Calculations on Ni5Al3 [Cmmm, #65] (with b the longer of the a and b axes) with r2SCAN + defect scattering theory (remark: not checked against measurements) yield a residual resistivity per at.% excess Ni in the dilute limit, with Ni_Al antisites at the 2b Al site of 11.4 micro-ohm cm and a residual resistivity per at.% excess Al in the dilute limit, with Al_Ni antisites at the 2a Ni site of 22.3 micro-ohm cm.